Simulation summary

trigonal hafnium titanium tin carbide (HfTiSn2C4) (space group P3m1), -3% biaxial strain in the (11-20) plane, other dimensions held / r2SCAN / lowest optical phonon at the zone centre (negative if imaginary): 57.39 cm⁻¹ / mean electronic relative permittivity: 10.66 / long-wavelength refractive index (mean over directions): 3.266
trigonal cesium lithium rhodium fluoride (Cs2LiRhF6) (space group P-3m1) / optB88-vdW / lowest optical phonon at the zone centre (negative if imaginary): 55.68 cm⁻¹
Zr4C2SSe (space group P-6m2) / PBEsol / lowest optical phonon at the zone centre (negative if imaginary): 105.2 cm⁻¹ / resistivity from phonons at 300 K (in the basal plane): 11.85 μΩ cm / resistivity from phonons at 300 K (along c): 22.89 μΩ cm / electron-phonon coupling constant λ: 0.131 / electrons' mean free path at 300 K: 23.36 nm
trigonal Al2In2P3As (space group P3m1) / PBEsol / lowest optical phonon at the zone centre (negative if imaginary): 45.65 cm⁻¹